r2SCAN meta-GGA run on amorphous In-Ga-O with In:Ga = 1:1, O atom (bonded to 3 Ga; 2.73 Å from the defect) at interstitial H (charge +1; as a hydroxyl; nearest metals Ga at 2.5 Å, In at 2.6 Å, In at 2.9 Å, Ga at 3.1 Å and Ga at 3.2 Å) (remark: not checked against measurements; a learned potential made the glass; without the cell's charged background, about 0.2 eV higher per unit of positive charge; with the core hole its sign may differ) finished: initial-state chemical shift of the O 1s binding energy from its mean in the defect-free film = -0.32 eV, initial-state O 1s core-level shift (CLS) from the same atom's binding energy in the pristine structure = 0.17 eV
DFT (PBEsol) run on rocksalt-structured GaN with 4.17% of its cation sites taken by Be and 4.17% by Ge, fully relaxed Ga44Be2Ge2N48 supercell, one special quasi-random structure (remark: the same calculation in r2SCAN+rVV10 missed its lab check) finished: ΔE relative to wurtzite = 851.3 meV per formula unit
a mean-field microkinetic model on RPBE//rev-vdW-DF2 (worse than guessing on published processes) run on thermal ALD of Ti5Si3 on Si/Ti-terminated Ti5Si3(0001) from TiI4, then Si2Cl6, then H2, doses: 10 Pa for 2 s then 100 Pa for 10 s then 100 Pa for 10 s, with 5 s purges (remark: this model missed its lab check; some by-products' volatility is assumed; no growth of Ti5Si3; that may be false, as this functional puts deposition too far uphill) finished: net Si gain per ALD cycle at a substrate temperature of 100 °C = 0.00 atoms/nm², net Ti gain per ALD cycle at a substrate temperature of 100 °C = 0.00 atoms/nm²
PBEsol on r²SCAN geometries run on hexagonal NbN (P-6m2), interstitial Ga (Ga_i) diffusion (remark: not checked against measurements) finished: E_m in the (001) plane = 2.22 eV, upper bound on the 3D migration barrier = 3.24 eV, solution energy at the highest saddle point, relative to bulk Ga = 11.77 eV
r2SCAN meta-GGA run on Mo (Im-3m), Cu-Cu pair (Cu on Mo's site), 108-site supercell (remark: not checked against measurements; only an order of magnitude, with no vibrational entropy) finished: log10 of the equilibrium association constant K = [XY]/([X][Y]) in dilute solution at 100 °C (pair and free-solute concentrations per host atom) = 3.8, log10 of the equilibrium association constant K = [XY]/([X][Y]) in dilute solution at 400 °C (pair and free-solute concentrations per host atom) = 2.4
r2SCAN meta-GGA run on cubic InP (F-43m), F_i at the P-terminated core of the 30° Shockley partial, Burgers vector 1/6⟨112⟩, line along ⟨110⟩, glide plane (111), core structure: glide set, with its core atoms paired along the line, one defect per 16.7 Å of line (remark: this method missed its lab check in Si; includes the potential of a charged line, which depends on the cell) finished: defect–dislocation interaction energy at defect charge q = -1, with attraction counted as positive = 0.77 eV
r2SCAN meta-GGA run on amorphous Ga-Zn-O with Ga:Zn = 5:1, O atom (bonded to 3 Ga; 3.54 Å from the defect) at interstitial H (charge -1; as a hydroxyl; nearest metals Ga at 2.3 Å, Ga at 2.4 Å, Ga at 2.4 Å, Zn at 2.7 Å and Ga at 3.1 Å) (remark: not checked against measurements; a learned potential made the glass; metals trap two of the electrons; includes a lasting rearrangement of the glass; without the cell's charged background, about 0.2 eV higher per unit of positive charge; with the core hole its sign may differ) finished: initial-state chemical shift of the O 1s binding energy from its mean in the defect-free film = -0.43 eV, initial-state O 1s core-level shift (CLS) from the same atom's binding energy in the pristine structure = -0.21 eV
RPBE//rev-vdW-DF2 run on reaction Rh(acac)(cod)* → Rh(cyclo[CH2CH2CHCHCH2CHCHCH])(acac)* + H* on Rh(111) precovered with 5.1 O per nm², 1.57 nm² cell, acac: acetylacetonate, cod: 1,5-cyclooctadiene finished: ΔΔE_TS (covered − clean, each vs. gas phase) = 1.38 eV
r²SCAN+rVV10 run on Ti2 cluster on H-terminated Si(111) (one H per top Si atom), putative ground state, reactive adsorption included (remark: this method missed its lab check; it reacts with the surface, and a lower structure may well be missing) finished: energy per atom to break the cluster up completely into isolated adatoms on the surface = 0.56 eV
r2SCAN meta-GGA run on alpha-Ge, C_Ge–Ga_Ge, experimental lattice constants, q = -1, C_3v point group finished: ⟨d(C–Ge)⟩ (defect C, 3 neighbors, 64-site cell, 1 k-point) = 2.088 angstrom, net integrated spin magnetization = 0 Bohr magnetons
harmonic transition-state theory on r²SCAN+rVV10//rev-vdW-DF2 run on CH3OH(ads) → CH2OH(ads) + H(ads) on Ru(10-15) with 0.6 nm⁻² of preadsorbed para-cymene, 1.69 nm² cell, cymene: p-cymene (remark: the same calculation in rev-vdW-DF2 missed its lab check on clean surfaces' barriers; the search may have missed a lower arrangement of the layer; any barrier to entering the layer is left out) finished: log10 of the reactive sticking coefficient at 300 °C, neglecting site blocking by the layer = 0.0
r²SCAN+rVV10 run on hydroxyl-terminated α-Al2O3(0001) (15.3 μ-OH/nm²), band of the O-H stretch of weakly hydrogen-bonded OH bonded to two Al (one mode per cell) at the reacting site after the step O-MoCl4* + H2O → O-MoCl3(OH)* + HCl (earlier: MoCl5 binds at O-H and loses Cl as HCl), slab model with a cell area of 1.4 nm² (remark: the product may have lower forms) finished: bond length averaged over the stretching bonds = 0.960 angstrom, longitudinal Cartesian force constant between the bonded atoms = 49.5 eV/Å², HB length (H...Cl) = 2.60 angstrom
HSE06 ΔSCF on r²SCAN+rVV10 geometries run on hydroxylated (001) surface of anatase TiO2 with 4.7 terminal OH groups per nm², Cl atom (bonded to Si) of intact adsorbed SiHCl3, coverage = 0.78/nm2 (remark: not checked against measurements; the real surface's full reconstruction is left out) finished: Cl 2p3/2 XPS chemical shift referenced to the Cl atom bonded to Si in the free SiHCl3 molecule = -1.40 eV
r²SCAN on HSE06 geometries run on alpha-quartz SiO2, Ga_Si–Cu_i, charge +1, spin 1/2, about C1 symmetry, nucleus: O with 2 Si at 1.63 to 1.64 Å, 2.67 Å from the atom with the most spin finished: electric quadrupole interaction constant eQV_zz/h of O-17 = -4.73 MHz, atomic spin population (Voronoi partitioning) = 0.016 electrons
r²SCAN ΔSCF on r²SCAN+rVV10 geometries run on clean, distorted cubic TaN(100) surface, surface Ta atom (bonded to 5 N, and to C of the adsorbate; 0.6 Å below the adsorbate-free surface's top heavy atom) beside intact adsorbed CF3COOH, coverage = 0.65/nm2 (remark: its lab check passed, but had no case like this; the thin slab distorts; the surface is metastable, as it has a lower form; the slab is probably too thin, so it may be 0.4 eV off; its calibration, in a metal, may not carry over) finished: E_B(Ta 4f7/2) (E_F = 0, calibrated to one experimental line) = 23.56 eV
HSE06 hybrid DFT run on H_i point defect near the interface of a-La2O3 on a-SiO2, a-La2O3 side, 2.8 Å from interface 1, nearest neighbors 1 La and 1 O (q = +1), 4 La (q = -1) (remark: one site in one model; the H stays a proton, with its electrons on the stack's own atoms; not converged with the cell's size; its depth differs with its charge; this method missed its lab check) finished: spacing of the (q/q−1) and (q+1/q) charge transition levels, U_eff = ε(q/q−1) − ε(q+1/q), at q = 0 = -1.79 eV
RPBE on rescaled r²SCAN geometries run on cubic AuAl2 (Fm-3m), isolated 0.5 nm thick (100) slab, atomic layers: 3, termination: Al on both faces (remark: this method missed its lab check on elements' work functions) finished: Φ = 4.16 eV
optB88-vdW//rev-vdW-DF2 run on scission of SiH3CH3* into CH3* and SiH3* on Si-terminated TiSi2 (111) in the C54 structure, precovered with 4.4 CH3CH(CH3)O per nm², periodic surface cell of 1.36 square nanometres (remark: the same calculation in rev-vdW-DF2 missed its lab check on clean surfaces' barriers; the layer has a lower arrangement that the search missed; the surface itself rearranges; counts from the reactant's rearranged layer; the top may be too high, as its layer is in a higher form than the reactant's; the search may have missed a lower arrangement of the layer; it binds differently on the clean surface) finished: ΔΔE_TS (covered − clean, each vs. gas phase) = 1.28 eV
r2SCAN meta-GGA run on amorphous In-Zn-O with In:Zn = 5:1, Zn atom (neighbours O at 1.89, 2.02, 2.03 and 2.05 Å; nearest metal In at 2.77 Å; 1.33 Å from the defect) at an O vacancy (charge +2; the missing O was bonded to 3 In and 1 Zn; nearest metals Zn at 1.3 Å, In at 2.3 Å, In at 2.4 Å, In at 2.9 Å and Zn at 3.2 Å) (remark: not checked against measurements; a learned potential made the glass; includes a lasting rearrangement of the glass; without the cell's charged background, about 0.2 eV higher per unit of positive charge; with the core hole its sign may differ) finished: initial-state chemical shift of the Zn 1s binding energy from its mean in the defect-free film = 0.85 eV, initial-state Zn 1s core-level shift (CLS) from the same atom's binding energy in the pristine structure = 0.81 eV
harmonic transition-state theory on rev-vdW-DF2 run on the reaction Al(CH3CH(CH2)CH3)2(dmap)* → Al(CH3CH(CH2)CH3)(dmap)* + CH3CH(CH2)CH3* on Al-terminated NiAl(100), dmap: 1-dimethylamino-2-propoxide (remark: this method missed its lab check on barriers) finished: log10 of the rate constant of the forward reaction in s⁻¹ at 200 °C = 7.9, log10 of the rate constant of the forward reaction in s⁻¹ at 300 °C = 8.7, log10 of the rate constant of the forward reaction in s⁻¹ at 400 °C = 9.3, log₁₀(k_−1/s⁻¹), reverse step, per site with θ = 1 for each reacting adsorbate, T = 300 °C = 2.3, log10 of the reactive sticking coefficient at 300 °C = 0.0
LAK on r²SCAN geometries run on In-Ga-Zn oxide (amorphous, 4:1:1 metal atomic ratio), O atom (bonded to 4 In; 3.11 Å from the defect) at an O vacancy (charge 0; the missing O was bonded to 4 In; nearest metals In at 1.8 Å, In at 2.1 Å, In at 2.2 Å, In at 2.8 Å and In at 3.5 Å) (remark: such values missed their lab check; a learned potential made the glass; includes a lasting rearrangement of the glass) finished: ¹⁷O quadrupole coupling constant (C_Q) = -1.16 MHz
PBEsol ΔSCF on HSE06 geometries run on 4H-SiC/SiO2 heterostructure formed on the polar faces, Si atom (bonded to 4 C at 1.74 to 1.90 Å; 2.8 Å from the defect's centre; 3.7 Å into the 4H-SiC from the interface at the Si face (0001) of 4H-SiC) at a Si vacancy (charge +1; spin moment 1 μB; 5.8 Å into the 4H-SiC from the interface at the Si face (0001) of 4H-SiC) in a stack (remark: atoms' shifts narrowly missed their lab check; one small model of the interface; the mean of any spin-split line; atoms move off their sites; the frozen core made Si's shifts 12% too large in test molecules) finished: Si 2p XPS chemical shift from the mean binding energy in the defect-free 4H-SiC interior = -0.29 eV
HSE06 hybrid DFT run on MgO (Fm-3m), interstitial O, net spin 1 μB at charge +1 and 0 μB at charge 0 finished: (0/+1) thermodynamic transition level above the valence band edge = 0.57 eV, (0/+1) thermodynamic transition level below the conduction band edge = 5.97 eV
r2SCAN meta-GGA run on In-Ga-Zn oxide (amorphous, 2:1:3 metal atomic ratio), Zn atom (bonded to 4 O; 3.33 Å from the defect) at an O vacancy holding two H (charge 0; as two H on metals; the missing O was bonded to 4 In; nearest metals In at 2.2 Å, In at 2.3 Å, In at 2.4 Å, In at 2.8 Å and Zn at 3.0 Å) (remark: such values missed their lab check; a learned potential made the glass) finished: C_Q (e²qQ/h) of ⁶⁷Zn = 19.1 MHz, EFG tensor asymmetry = 0.75
dielectric-dependent r²SCAN hybrid on r²SCAN geometries run on cubic GaSb (F-43m), substitutional S on the Sb site at the Ga-core 30° Shockley partial, Burgers vector 1/6⟨112⟩, line along ⟨110⟩, glide plane (111), core structure: glide set, with its core atoms paired along the line, one defect per 17.3 Å of line (remark: the same calculation in r2SCAN missed its lab check in Si; includes the potential of a charged line, which depends on the cell; an electronic state is unsure) finished: defect–dislocation interaction energy at defect charge q = +1, with attraction counted as positive = 0.49 eV
HSE06-D3(BJ)//r²SCAN+rVV10 run on otherwise bare GaP(110) surface, reaction AsH2* + H* → AsH* + H2(g) (elimination from an adsorbed fragment; the group's H leaves with the other site's H) at two bonded surface atoms (Ga-AsH2 and P-H), computational cell spanning 1.25 nm^2 (remark: its k-points omit Γ, so the gap may be too wide) finished: E_LUMO of the reacted slab vs. vacuum (any gas-phase product removed) = -3.69 eV
r2SCAN meta-GGA run on amorphous In-Zn-O with In:Zn = 1:5, Zn atom (neighbours O at 1.94, 1.95 and 1.99 Å; H at 1.63 Å; nearest metal Zn at 3.00 Å; 1.64 Å from the defect) at an O vacancy holding two H (charge 0; as two H on metals; the missing O was bonded to 4 Zn; nearest metals Zn at 1.9 Å, Zn at 1.9 Å, Zn at 2.3 Å, Zn at 2.4 Å and Zn at 3.1 Å) (remark: not checked against measurements; a learned potential made the glass; with the core hole its sign may differ) finished: initial-state chemical shift of the Zn 1s binding energy from its mean in the defect-free film = 0.13 eV, initial-state Zn 1s core-level shift (CLS) from the same atom's binding energy in the pristine structure = 0.38 eV
optB88-vdW//rev-vdW-DF2 run on Co(Me-amd)2 adsorbed on Si-terminated CoSi2(111) precovered with 8.1 H per nm², 1.49 nm² cell, Me-amd: N,N'-dimethylacetamidinate (remark: the same calculation in rev-vdW-DF2 missed its lab check on clean surfaces; it may split as it lands; the layer has a lower arrangement that the search missed) finished: adsorption energy (negative values indicate binding) = -4.50 eV
ωB97M-V/SMD//B3LYP-D4 run on first transition state in the aqueous cleavage of the Si-Si bond of SiH3-SiH3 (a cluster model of silicon) by HF, 6 further explicit waters, etchant at 1 mol/L, associative path; at this point: Si-F forms finished: bond order (Wiberg) of the Si–Si linkage to the departing fragment = 1, IAO partial charge of the central Si = 0.47 e, IAO partial charge of the leaving silicon atom = 0.37 e, forming-bond Si–F Wiberg index = 0.14
G0W0@ωB97X-D3(BJ)//ωB97X-D3(BJ) run on gaseous Co(acac)3, name: tris(acetylacetonato)cobalt (remark: not checked against measurements) finished: vertical ionization energy from occupied level 13 (counted from the HOMO, degenerate levels as one) = 13.4 eV, vertical ionization energy from occupied level 14 (counted from the HOMO, degenerate levels as one) = 13.9 eV, vertical ionization energy from occupied level 15 (counted from the HOMO, degenerate levels as one) = 14.1 eV, vertical ionization energy from occupied level 16 (counted from the HOMO, degenerate levels as one) = 14.2 eV, vertical ionization energy from occupied level 17 (counted from the HOMO, degenerate levels as one) = 14.7 eV, vertical ionization energy from occupied level 18 (counted from the HOMO, degenerate levels as one) = 14.7 eV
r²SCAN+rVV10 run on fluorinated monoclinic HfO2(-111) surface at a F coverage of 18.3 nm⁻², top Hf atom (originally bonded to 6 F; already out on the surface, 6.3 Å from its lattice site) carrying 1 PMe3, rebuilt surface structure, A_cell = 1.31 nm² (remark: a state may be metastable; the surface has many rebuilt forms, and lower ones may exist; the surface is metastable, as it has a lower form) finished: net Bader charge on the Hf atom = 2.77 e, overall QTAIM (Bader) charge of the ligands = 0.26 e, outward relaxation of the Hf atom = -0.14 angstrom, d_min(Hf–surface) = 2.07 angstrom, CN of Hf to the surface (remaining bonds, excluding ligands) = 3
RPBE on rescaled r²SCAN geometries run on cubic Ni3Al (Pm-3m), P bound to the Ni vacancy (remark: not checked against measurements; run without spin, though r2SCAN would give the crystal moments) finished: log₁₀ c_v for 50% P trapping at 100 °C (c_v in vacancies per host atom) = -37.2, log₁₀ c_v for 50% P trapping at 400 °C (c_v in vacancies per host atom) = -21.2, log₁₀ c_v for 50% P trapping at 800 °C (c_v in vacancies per host atom) = -13.9